Calculated properties

HgMg2S3 (P3m1) was studied in DFT (LDA), where its theoretical minimum direct band gap equals 1.017 eV.
tetragonal CsO2 (+1% biaxial strain parallel to (110)) was studied in DFT-PBE, where its mean density of states in a window of roughly ±0.2 eV centred on EF equals 2.203 states/eV per atom and its Fermi-surface average of vF equals 0.882 10⁵ m/s.
Within optB86b-vdW, Al2BP3 (I-4m2, tetragonal) (ε = +1% along [100], all other strain components zero) is found to have a theoretical band gap of 0.81 eV.
PtCu2 (Fd-3m) was studied in DFT-PBEsol, where its theoretical band gap equals 0.00 eV.
Within DFT-PBEsol, PtCoNiAl3 (P4mm, tetragonal) is found to have a lowest zone-centre optic mode frequency (negative when imaginary) of 82.67 1/cm, an e-ph resistivity at 300 K (I ∥ ab) of 11.59 μΩ-cm, a ρc (phonon-limited, 300 K) of 10.42 μΩ-cm, an electron-phonon coupling parameter of 0.419 and a 300 K electron mean free path of 17.35 nm.
AlRu (P63/mmc) was studied in DFT-PBE, where its mean density of states in a window of roughly ±0.2 eV centred on EF equals 0.568 states/eV per atom and its Fermi-surface average of vF equals 5.634 10⁵ m/s.
half-Heusler LiZnAs (at p = 8 GPa) was studied in DFT-PBEsol, where its cell volume per atom equals 15.3 Å³ per atom.
Within DFT-r2SCAN, CaPd2P2 (I4/mmm) is found to have a product of resistivity and electron mean free path along the c direction of 9.624 10⁻¹⁶ Ω m².
Within DFT-PBEsol, GaAl2N3 (I4/mmm, tetragonal) (+3% strain applied along the [100] axis) (remark: doubtful) is found to have a κL,c(300 K) of 15.26 W/mK.
In the lab, ZnS (sphalerite, F-43m) at ambient pressure shows a band gap of 3.54 eV (298 K). Within GLLB-SC, zinc-blende ZnS (F-43m, cubic) (at p = 3 GPa) is found to have a theoretical minimum direct band gap of 3.965 eV.
Within DFT-PBE, ordered GeS0.5Te0.5 (R-3m, rhombohedral) is found to have a cell volume per atom of 23.5 Å³ per atom.
Within DFT-PBE, BAl2P2As (I-4m2, tetragonal) is found to have a CBM effective mass of 0.34 mₑ.